With hybrid DFT (HSE06), we obtain for GdErV₂O₈ (#119) a magnetic moment of 0.83 Bohr magnetons per atom.
Calculations on the (111) surface of bcc Fe (Im-3m) (6.5 Å film) with DFT (LDA) yield a magnetic moment of 2.54 Bohr magnetons per atom.
With DFT (LDA), we obtain for the (100) surface plane of MnFeNi₂ (#119) (3.5 Å film) (remark: not the ground state) a magnetic moment of 2.01 Bohr magnetons per atom.
Calculations on MnFeAlGaF₁₀ (#8) with r2SCAN+rVV10 yield a magnetic moment of 0.64 Bohr magnetons per atom.
With DFT-PBEsol, we obtain for the (111) surface plane of nickel (Ni) (4.0 Å film) a magnetic moment of 0.70 Bohr magnetons per atom.
With PBE+D3(BJ), we obtain for WReS₂Te₂ (#6) a magnetic moment of 0.02 Bohr magnetons per atom.
Calculations on B2 iron monoaluminide with DFT-PBEsol yield a magnetic moment of 0.36 Bohr magnetons per atom.
With revPBE, we obtain for the (100) surface of FeNbO4 (Cmmm) (13.0 Å film) (remark: not the ground state) a magnetic moment of 0.75 Bohr magnetons per atom.
Calculations on TiVO₄ (#119) with TPSS yield a magnetic moment of 0.17 Bohr magnetons per atom.
With DFT (LDA), we obtain for a two-dimensional (2D) nanosheet of MnNiSe₂ (#160) (2 layers) a magnetic moment of 0.82 Bohr magnetons per atom.
Calculations on MnCoS₂ (#166) with DFT-PBEsol yield a magnetic moment of 1.40 Bohr magnetons per atom.
Calculations on Fe2PtPd (Pmmm) with DFT-PBEsol yield a magnetic moment of 1.64 Bohr magnetons per atom.